DFT results

Q: What does r2SCAN+U+rVV10 shifted to the HSE06 gap give for ScCo2CsCl8 in C2/m, no. 12?
A: The RI (long-wavelength limit) is 1.74, the electronic contribution to the dielectric constant is 3.03, the refractive index at 589 nm is 1.78, the Δn(λ → ∞) is 0.034, the optical anisotropy Δn (589 nm) is 0.038 and the Abbe number is 30.

Task: estimate the r2SCAN result for InZnAu4Cu2 in R-3m, no. 166.
Answer: R(450 nm) 53 %, R(550 nm) 57 %, R(633 nm) 84 % and R(650 nm) 87 %

Q: What does r2SCAN+U give for NiGaCrO4 in P4122?
A: The effective mass of holes in the c direction is 5.5 m₀.

Q: What does r2SCAN give for HfMoAs4 in Cm?
A: The ΔH_f is -0.52 eV per atom.

Task: estimate the r2SCAN result for KThO5As in C2/c, no. 15.
Answer: energy separation between the two highest valence bands 1.03 eV

Task: estimate the r2SCAN + spin-orbit coupling result for AlPd4Mn in C2/m, no. 12.
Answer: magneto-crystalline anisotropy energy density K_MCA 0.21 MJ/m³ and MAE 0.11 meV per magnetic atom

Task: estimate the HSE06 result for Sr3TaO6 in P21/c.
Answer: m_e* 0.68 m₀

Task: estimate the r2SCAN shifted to the HSE06 gap result for WAgBa2O6 in C2/m, no. 12.
Answer: RI (long-wavelength limit) 2.78, electronic contribution to the dielectric constant 7.74, refractive index at 589 nm 3.35, Δn(λ → ∞) 0.948, optical anisotropy Δn (589 nm) 1.982 and direct absorption onset at α = 1 μm⁻¹ 1.92 eV

Task: estimate the r2SCAN+U result for Ga2NiNa3O6 in C2/m, no. 12.
Answer: effective electron mass in the a direction 4.5 m₀, effective mass of electrons along the crystallographic b axis 11 m₀ and electron effective mass perpendicular to the ab plane 43 m₀

Task: estimate the r2SCAN result for ordered In0.25Ga0.75N in P-43m, no. 215.
Answer: incompressibility 179 GPa

Task: estimate the r2SCAN result for AlCuAu2 in I-4m2, no. 119.
Answer: ΔH_f -0.24 eV per atom

Task: estimate the r2SCAN result for Zn5Au12Sr2 in R-3m, no. 166.
Answer: theoretical energy gap including spin-orbit interaction 0.00 eV

Q: What does r2SCAN give for Ag2CaSe2 in P-3m1, no. 164?
A: The incompressibility is 57 GPa.

Q: What does r2SCAN give for AlSrGe3 in I4mm, no. 107 (remark: metallic, and in good metals electrons carry most of the heat)?
A: The B/G is 2.85, the longitudinal sound velocity is 4.30 km s⁻¹, the shear sound velocity is 2.10 km s⁻¹, the average sound speed v_avg is 2.36 km s⁻¹, the T_D is 250 K and the minimum lattice thermal conductivity is 0.60 W/(m·K).

Task: estimate the r2SCAN result for Ba2AuGa3Al4 in P-4m2.
Answer: shear modulus 29.6 GPa, E-modulus 76.0 GPa, lateral contraction ratio ν 0.28, mass density 5.78 g/cm³, B 58.6 GPa and universal anisotropy 0.14

Task: estimate the r2SCAN+U+rVV10 result for Mn3Ag4CsCl12 in R32, no. 155.
Answer: chlorine 3p occupation number per atom 5.6 and mean energy of the filled chlorine 3p states measured from the Fermi level -2.70 eV